{"compound": "C17H9ClO3", "space_group": "P-1", "method": "HSE06", "calculated least direct gap [eV]": 3.43, "calculated band gap with spin-orbit coupling [eV]": 3.34}
{"compound": "LiTaFeGe", "space_group": "F-43m", "method": "r2SCAN", "calculated least direct gap [eV]": 1.87, "calculated band gap with spin-orbit coupling [eV]": 1.17}
{"compound": "MgMn₄Nb₄O₂₄Ta₄", "space_group": "#3", "method": "HSE06", "calculated least direct gap [eV]": 1.36}
{"compound": "LaCmS₃", "space_group": "#62", "method": "HSE06", "calculated least direct gap [eV]": 1.66, "calculated band gap with spin-orbit coupling [eV]": 1.57}
{"compound": "C10H18O4", "space_group": "P21/c", "method": "HSE06", "calculated least direct gap [eV]": 6.97, "calculated band gap with spin-orbit coupling [eV]": 6.97}
{"compound": "AsBr₆NiRb", "space_group": "#149", "method": "HSE06", "calculated least direct gap [eV]": 3.34}
{"compound": "AlIrLiNb", "space_group": "#216", "method": "HSE06", "calculated least direct gap [eV]": 1.53, "calculated band gap with spin-orbit coupling [eV]": 0.65, "calculated least direct gap with spin-orbit coupling [eV]": 1.42}
{"compound": "K2NaAsO4", "space_group": "P21/m", "method": "HSE06", "calculated least direct gap [eV]": 5.51, "calculated band gap with spin-orbit coupling [eV]": 5.51}